DFT results

PBEsol+D3 gives Mg6SSeTe4 (space group P3m1) ([0001], [11-20] shear strain component = +2.25%) a calculated smallest direct gap of 1.841 eV.